Computed values

Q: What does LAK on r2SCAN geometries give for an O atom (bonded to 1 In and 3 Zn; 3.05 Å from the defect) at interstitial H (charge -1; as H on metal; nearest metals Zn at 1.6 Å, Zn at 1.8 Å, Zn at 2.3 Å, Zn at 3.1 Å and In at 3.3 Å) in non-crystalline In-Zn oxide of metal composition In:Zn = 1:2 (remark: such values missed their lab check; a learned potential made the glass; usually not the lowest form at this charge; includes a lasting rearrangement of the glass)?
A: The oxygen-17 quadrupolar coupling C_Q is 2.23 MHz.

Task: estimate the LAK on r2SCAN geometries result for an O atom (bonded to 3 Ga; 2.41 Å from the defect) at an O vacancy (charge 0; the missing O was bonded to 4 Ga; nearest metals Ga at 1.4 Å, Ga at 2.0 Å, Ga at 2.1 Å, Ga at 2.2 Å and Ga at 3.4 Å) in Ga₂O₃ in the amorphous state (remark: such values missed their lab check; a learned potential made the glass).
Answer: oxygen-17 quadrupolar coupling C_Q 5.35 MHz

Task: estimate the r2SCAN meta-GGA result for an O atom (bonded to 3 Ga; 3.74 Å from the defect) at interstitial H (charge +1; as a hydroxyl; nearest metals Ga at 2.3 Å, Zn at 2.5 Å, Ga at 2.5 Å, Ga at 2.5 Å and Zn at 2.8 Å) in amorphous In-Ga-Zn oxide (In:Ga:Zn = 1:4:1) (remark: such values missed their lab check; a learned potential made the glass).
Answer: oxygen-17 quadrupolar coupling C_Q 4.07 MHz and quadrupole asymmetry parameter η 0.46

Q: What does LAK on r2SCAN geometries give for an O atom (bonded to 1 In, 1 Ga and 2 Zn; 3.06 Å from the defect) at interstitial H (charge -1; as H on metal; nearest metals Ga at 1.5 Å, Zn at 2.6 Å, Ga at 3.0 Å, Ga at 3.0 Å and Ga at 3.1 Å) in amorphous In-Ga-Zn oxide (In:Ga:Zn = 1:3:2) (remark: such values missed their lab check; a learned potential made the glass; usually not the lowest form at this charge; the sign means little, as η is near 1)?
A: The oxygen-17 quadrupolar coupling C_Q is -2.43 MHz.

Q: What does LAK on r2SCAN geometries give for an O atom (bonded to 1 In and 2 Ga at 1.82 to 2.27 Å) in low-density a-InGaZnO₄ (ρ = 4.75 g/cm³) (defect-free, melt-quenched sample 5) (remark: such values missed their lab check; a learned potential made the glass)?
A: The oxygen-17 quadrupolar coupling C_Q is 4.23 MHz.

Q: What does r2SCAN meta-GGA give for an O atom (bonded to 3 In and 1 Zn; 2.75 Å from the defect) at an O vacancy (charge 0; the missing O was bonded to 1 In, 1 Ga and 1 Zn; nearest metals Ga at 1.6 Å, Zn at 1.6 Å, In at 2.0 Å, In at 3.5 Å and Ga at 3.6 Å) in amorphous multicomponent oxide with In, Ga and Zn cations in a mole ratio of 2:1:2 (remark: such values missed their lab check; a learned potential made the glass)?
A: The oxygen-17 quadrupolar coupling C_Q is 2.09 MHz and the quadrupole asymmetry parameter η is 0.52.

Q: What does LAK on r2SCAN geometries give for an O atom (bonded to 2 In and 2 Zn; to 3 In and 1 Zn without the defect; 2.85 Å from the defect) at interstitial H (charge -1; as a hydroxyl; nearest metals In at 2.5 Å, In at 2.6 Å, Zn at 2.6 Å, Zn at 2.7 Å and In at 2.9 Å) in amorphous multicomponent oxide with In, Ga and Zn cations in a mole ratio of 5:1:6 (remark: such values missed their lab check; a learned potential made the glass; it may ionize in a larger cell; metals trap two of the electrons, and in HSE06 such forms are almost never as stable as charge +1; includes a lasting rearrangement of the glass)?
A: The oxygen-17 quadrupolar coupling C_Q is -2.85 MHz.

Task: estimate the HSE06 on r2SCAN geometries result for an O atom (bonded to 2 In and 1 Ga; 2.71 Å from the defect) at an O vacancy holding one H (charge +1; as H on metal; the missing O was bonded to 1 In and 2 Ga; nearest metals Ga at 1.8 Å, Ga at 2.2 Å, In at 2.5 Å, Ga at 2.8 Å and In at 3.6 Å) in non-crystalline In-Ga oxide of metal composition In:Ga = 1:1 (remark: such values missed their lab check; a learned potential made the glass).
Answer: oxygen-17 quadrupolar coupling C_Q 5.52 MHz

Q: What does LAK on r2SCAN geometries give for an O atom (bonded to 1 In and 3 Zn; 3.63 Å from the defect) at an O vacancy holding one H (charge +1; as H on metal; the missing O was bonded to 1 Ga and 3 Zn; nearest metals Ga at 1.7 Å, Zn at 1.9 Å, Zn at 2.5 Å, Zn at 2.6 Å and Zn at 3.2 Å) in amorphous multicomponent oxide with In, Ga and Zn cations in a mole ratio of 1:1:4 (remark: such values missed their lab check; a learned potential made the glass; includes a lasting rearrangement of the glass)?
A: The oxygen-17 quadrupolar coupling C_Q is -2.24 MHz.

Task: estimate the LAK on r2SCAN geometries result for an O atom (bonded to 2 In and 2 Zn at 1.99 to 2.28 Å) in amorphous multicomponent oxide with In, Ga and Zn cations in a mole ratio of 1:3:6 (defect-free, melt-quenched sample 2) (remark: such values missed their lab check; a learned potential made the glass).
Answer: oxygen-17 quadrupolar coupling C_Q 1.52 MHz

Q: What does HSE06 on r2SCAN geometries give for an O atom (bonded to 1 In and 3 Ga; to 2 In and 2 Ga without the defect; 2.12 Å from the defect) at an O vacancy (charge 0; the missing O was bonded to 1 In and 2 Ga; nearest metals In at 1.6 Å, Ga at 1.7 Å, Ga at 2.1 Å, Ga at 3.5 Å and Ga at 3.7 Å) in amorphous In-Ga-Zn oxide (In:Ga:Zn = 1:2:1) (remark: such values missed their lab check; a learned potential made the glass)?
A: The oxygen-17 quadrupolar coupling C_Q is 2.69 MHz.

Task: estimate the r2SCAN meta-GGA result for an O atom (bonded to 4 Zn at 1.94 to 2.12 Å) in non-crystalline Ga-Zn oxide of metal composition Ga:Zn = 1:2 (defect-free, melt-quenched sample 1) (remark: such values missed their lab check; a learned potential made the glass).
Answer: oxygen-17 quadrupolar coupling C_Q 5.05 MHz and quadrupole asymmetry parameter η 0.22

Q: What does LAK on r2SCAN geometries give for an O atom (of a hydroxyl; neighbours Zn at 2.09 Å (which has 4 O), Zn at 2.13 Å (5 O), In at 2.19 Å (6 O); H at 0.976 Å; 0.98 Å from the defect) at interstitial H (charge -1; as a hydroxyl; nearest metals Zn at 2.3 Å, Zn at 2.5 Å, Zn at 2.6 Å, In at 2.7 Å and Zn at 3.0 Å) in amorphous In-Zn oxide (In:Zn = 1:3) (remark: such values missed their lab check; a learned potential made the glass; it may ionize in a larger cell; metals trap two of the electrons, and in HSE06 such forms are almost never as stable as charge +1)?
A: The oxygen-17 quadrupolar coupling C_Q is -5.45 MHz and the quadrupole asymmetry parameter η is 0.25.

Task: estimate the LAK on r2SCAN geometries result for an O atom (bonded to 2 In and 1 Zn; 3.58 Å from the defect) at interstitial H (charge -1; as a hydroxyl; nearest metals Ga at 2.3 Å, Ga at 2.8 Å, In at 2.9 Å, Zn at 2.9 Å and In at 3.3 Å) in amorphous In-Ga-Zn oxide (In:Ga:Zn = 2:2:1) (remark: such values missed their lab check; a learned potential made the glass; metals trap two of the electrons, and in HSE06 such forms are almost never as stable as charge +1; includes a lasting rearrangement of the glass).
Answer: oxygen-17 quadrupolar coupling C_Q 5.32 MHz

Q: What does HSE06 on r2SCAN geometries give for an O atom (bonded to 5 In; to 4 In without the defect; 3.86 Å from the defect) at interstitial H (charge +1; as a hydroxyl; nearest metals Ga at 2.4 Å, In at 2.6 Å, In at 2.9 Å, In at 3.1 Å and In at 3.3 Å) in amorphous multicomponent oxide with In, Ga and Zn cations in a mole ratio of 10:1:1 (remark: such values missed their lab check; a learned potential made the glass; includes a lasting rearrangement of the glass; the sign means little, as η is near 1)?
A: The oxygen-17 quadrupolar coupling C_Q is -1.47 MHz.

Q: What does LAK on r2SCAN geometries give for an O atom (bonded to 1 In and 2 Ga; 1.68 Å from the defect) at an O vacancy (charge +2; the missing O was bonded to 1 In and 3 Ga; nearest metals In at 2.0 Å, Ga at 2.2 Å, Ga at 2.4 Å, Ga at 2.8 Å and Ga at 3.3 Å) in non-crystalline In-Ga oxide of metal composition In:Ga = 1:5 (remark: such values missed their lab check; a learned potential made the glass; includes a lasting rearrangement of the glass)?
A: The oxygen-17 quadrupolar coupling C_Q is 5.83 MHz.